Simulation summary

rev-vdW-DF2 run on surface step CH2C(C)C(CH3)CO* + O* → CHC(C)C(CH3)CO* + OH* on the (10-15) face of ruthenium (remark: this method missed its lab check; the barrier may be far too high, as the path may not begin at the reactant's lowest pose) finished: activation barrier from reactants adsorbed at infinite separation = 1.95 eV
detailed balance with unit sticking on rev-vdW-DF2 run on CH3OH/Ir(100) adsorption system (remark: this method missed its lab check on binding energies) finished: log10 k_des(200 °C) in s⁻¹ = 8.8, log10 k_des(300 °C) in s⁻¹ = 10.0, log10 k_des(400 °C) in s⁻¹ = 10.8
DFT-r2SCAN run on a-In–Ga–Zn–O with cation ratio In:Ga:Zn = 2:3:1, In atom (bonded to 6 O; 3.70 Å from the defect) at interstitial H (charge +1; as a hydroxyl; nearest metals Ga at 2.5 Å, In at 2.7 Å, In at 2.9 Å, Zn at 3.1 Å and Ga at 3.1 Å) (remark: such values missed their lab check, which had only other elements; a learned potential made the glass) finished: quadrupole coupling constant C_Q of ¹¹⁵In = -138 MHz, asymmetry parameter of the nuclear quadrupole interaction = 0.56
RPBE ΔSCF on r2SCAN+rVV10 geometries run on bare TiSi2 (001) substrate (C54 phase), surface Ti atom (bonded to 7 Si, and to N of the adsorbate; 0.2 Å above the adsorbate-free surface's top heavy atom) beside reacted HfCp(NMe2)3 (split into C6H18HfN3 (on Si and Ti) and C5H5 (on Ti)), adsorbate coverage of 0.64 per nm² (remark: its lab check passed, but had no case like this; the thin slab distorts; the surface is metastable, as it has a lower form; its calibration, in a metal, may not carry over; other products may be lower) finished: Ti 2p3/2 core-level binding energy (CLBE, Fermi-level reference, aligned to one measured peak) = 454.03 eV
rev-vdW-DF2 run on reaction CO* → C* + O* on Si-terminated TaSi2(10-12) precovered with 5.9 O per nm², surface cell area 1.53 nm² (remark: this method missed its lab check on clean surfaces' barriers; the barrier may be too high, as the path starts above the reactants' lowest state; the surface itself rearranges; any barrier to entering the layer is left out) finished: apparent activation energy relative to the gas-phase reactant = -0.12 eV
DFT-PBEsol run on clean 2×1-reconstructed Si(001) surface, band of the umbrella of SnH3 bonded to Ge (one mode per cell) at the reacting site after the step SnH4(g) → SnH3* + H* (at neighbouring atoms of two dimers in one row (bare Ge and bare Ge)), cell area 2.4 nm² (remark: not checked against measurements; the product may have lower forms; rough, from few k-points) finished: in-plane IR intensity per cell (x + y) = 83 km/mol
RPBE//rev-vdW-DF2 run on reaction Ni(CH2CHCH2)(Cp)* → Ni(Cp)* + CH2CHCH2* on Ni-terminated δ-Ni2Si(100) (axes b < a < c) precovered with 7.6 H per nm², surface cell area 1.05 nm² (remark: the layer rearranges into a higher form than its reference, and a lower one may exist; close to its periodic image, so may depend on the cell's size; a lower path may have been missed; only an estimate, as no saddle converged) finished: apparent activation energy relative to the gas-phase reactant = 0.49 eV
DFT-r2SCAN run on hexagonal GaN, nearest-neighbor Ge_Ga–V_Ga pair, overall spin moment 1 μB when the defect charge is -1, 0 μB when it is -2 (remark: such values missed their lab check) finished: emission linewidth at 0 K for hole capture by the -2 charge state = 0.30 eV
r2SCAN+rVV10 run on isolated Cu adatom on Al(111) under 1.5% biaxial compressive strain (remark: this method missed its lab check on metal adatoms) finished: atomic adsorption energy with respect to the isolated atom (negative means binding) = -3.052 eV
r2SCAN+rVV10 run on pristine MgO (100) facet, N atom (in a molecule with no bond to the surface; bonded to H and 2 Si) of intact adsorbed SiMe3(NHSiMe3), adsorbate coverage of 0.71 per nm² finished: r(N-H) = 1.01 Å, r(N-Si) = 1.74 Å, height above the topmost non-hydrogen atom of the adsorbate-free surface = 4.8 Å
r2SCAN+rVV10 run on wurtzite Al0.86Sc0.14N(0001) film sandwiched between Ta-terminated TaN(111) electrodes under short-circuit conditions, 8-cation-layer film, minority cations ordered in zigzag chains, rocksalt TaN electrodes strained to the film lattice, monodomain with sharp interfaces, at the contact where P points away from the electrode (remark: not checked against measurements; an electrode reconstructed) finished: area-normalised count of contacts from film nitrogen to electrode tantalum = 11.5 per nm², d_min(N_film–Ta_electrode) = 2.01 Å, average N(film)–Ta(electrode) contact distance = 2.15 Å, area-normalised count of contacts from film scandium to electrode nitrogen = 1.6 per nm², d_min(Sc_film–N_electrode) = 2.45 Å, average Sc(film)–N(electrode) contact distance = 2.45 Å
r2SCAN-D4/SMD//B3LYP-D4 run on Zr–O bond cleavage by F⁻ in the zirconium silicate cluster model ZrF3-OSi(OH)3 in aqueous solution, with 3 extra explicit water molecules and 1 M etchant, route where the new group first attaches to the metal (remark: this method missed its lab check; includes the metal's uptake of water; the metal may hold too few waters; forms with a further bridge, which can be much lower, were left out) finished: G(reactant complex) − G(separated reactants) at 25 °C = -90.6 kJ mol⁻¹, G_rel of the 1st TS (forming Zr–F bond, 25 °C, zero at separated reactants) = -56.7 kJ mol⁻¹, ΔG(INT1) at 25 °C relative to separated reactants (scissile bond intact, incoming non-water ligand coordinated to the metal) = -109.3 kJ mol⁻¹, G(TS2, 2 H transfers) − G(separated reactants) at 25 °C = -78.7 kJ mol⁻¹, Gibbs free energy of the second intermediate (bond intact, new non-water ligand on the metal) relative to the separated reactants at 25 °C = -85.5 kJ mol⁻¹, ΔGPC relative to isolated reactants (T = 25 °C) = -91.2 kJ mol⁻¹